DFT results

Task: estimate the GGA-PBE result for LaRhSi3 in No. 107.
Answer: E_f -0.82 eV/atom